{"compound": "CaNiGa6", "space_group": "P4/mmm", "method": "r2SCAN meta-GGA", "nearest neighbours (Ga–Ga) [Å]": 2.41, "nearest neighbours (Ni–Ga) [Å]": 2.47, "nearest neighbours (Ca–Ga) [Å]": 3.19}
{"compound": "Na2BeTiS4", "space_group": "I-4, no. 82", "method": "r2SCAN meta-GGA", "distance to the next valence band [eV]": 0.02}
{"compound": "SrAgScSe3", "space_group": "C2/m, no. 12", "method": "r2SCAN meta-GGA", "energy above hull [meV/atom]": 37, "cohesive energy [eV/atom]": 4.33, "density [g/cm³]": 5.36}
{"compound": "MnMoTeO6", "space_group": "P21212, no. 18", "method": "r2SCAN+U+rVV10 shifted to the HSE06 gap", "refractive index at long wavelengths": 2.18, "electronic permittivity": 4.76, "refractive index at 589 nm": 2.27, "birefringence at long wavelengths": 0.172, "birefringence at 589 nm": 0.200, "Abbe number": 18}
{"compound": "Ag2SnTe3", "space_group": "Cc, no. 9", "method": "r2SCAN+rVV10", "bulk over shear modulus": 3.27, "longitudinal sound speed [km/s]": 3.04, "transverse sound speed [km/s]": 1.42, "mean sound speed [km/s]": 1.59, "Debye temperature [K]": 148, "minimum lattice thermal conductivity [W/(m K)]": 0.32}
{"compound": "La3Ir2Ga4", "space_group": "C2/m, no. 12", "method": "r2SCAN meta-GGA", "elastic constant (C44) [GPa]": 36.9, "elastic constant (C55) [GPa]": 23.2, "elastic constant (C66) [GPa]": 24.1, "elastic constant (C15) [GPa]": -20.2, "elastic constant (C25) [GPa]": -15.3, "elastic constant (C35) [GPa]": -11.5}
{"compound": "FrPd2F5", "space_group": "Imma, no. 74", "method": "r2SCAN shifted to the HSE06 gap", "refractive index at 589 nm (along a)": 1.79, "refractive index at 589 nm (along b)": 1.91, "refractive index at 589 nm (along c)": 1.89}
{"compound": "Li2YbVF8", "space_group": "I-4, no. 82", "method": "HSE06 hybrid DFT", "sizes of the largest moments within atomic spheres (V) [μB]": 1.63, "sizes of the largest moments within atomic spheres (Yb) [μB]": 0.99}
{"compound": "PdP3O9", "space_group": "Cc, no. 9", "method": "r2SCAN meta-GGA", "electrons per atom (filled shells, Pd 4d)": 8.0, "band centre from the valence band top (filled shells, Pd 4d) [eV]": -3.13, "electrons per atom (filled shells, P 3p)": 1.0, "band centre from the valence band top (filled shells, P 3p) [eV]": -6.75, "electrons per atom (filled shells, O 2p)": 4.8, "band centre from the valence band top (filled shells, O 2p) [eV]": -4.25}
{"compound": "Am6HfO12", "space_group": "R-3, no. 148", "method": "r2SCAN meta-GGA", "magnetisation [T]": 1.43, "spin polarisation at Fermi level [%]": 100}
{"compound": "Ti5Si2C3", "space_group": "R-3m", "method": "r2SCAN meta-GGA", "bulk modulus [GPa]": 185}
{"compound": "Y2AgZn2", "space_group": "C2/m, no. 12", "method": "r2SCAN meta-GGA", "mean Bader charge (Y) [e]": 1.55, "mean Bader charge (Ag) [e]": -1.11, "mean Bader charge (Zn) [e]": -1.00}